Within HSE, interstitial C in ZnO (charge +1, 1 unpaired electron) (remark: from a small supercell, whose images affect the defect strongly) is found to have a distance from C to O (the nearest O) of 1.20 Å and a distance from C to Zn (the 2 nearest Zn) of 2.06 Å.